Computed values

InAgRbCsCl6 (space group F-43m) by PET-OMat-S (machine-learned potential) (remark: doubtful: the cell and its end members may not have kept one structure) → energy of mixing ΔE_mix (reference states: Cs2AgInCl6 and Rb2AgInCl6, both in space group Fm-3m) 0.549 meV/atom